{"compound": "iron phosphate", "space_group": "Cmcm", "method": "r²SCAN+U", "formation enthalpy [eV atom⁻¹]": -2.19, "measured": "FePO4 (heterosite, Pnma): formation enthalpy -299.6 kcal/mol"}
{"compound": "CuPdO₂", "space_group": "Cmme", "system": "element: Cu", "method": "PBEsol+U+V (U and V by linear response)", "largest magnetic moment on any atom calculated with PBEsol+U+V [μ_B]": 0.70}
{"compound": "CdZnGe₂As₂P₂", "space_group": "C2", "method": "r²SCAN+rVV10", "calculated bandgap energy [eV]": 0.93}
{"compound": "chromium(III) fluoride", "space_group": "Pnma", "method": "r²SCAN+U", "volume per atom [Å³/atom]": 12.6}